DFT results

YAg5Cl8 [I-4] by DFT-HSE06 → computed minimum direct energy gap 3.56 eV, computed Eg (with SOC) 3.28 eV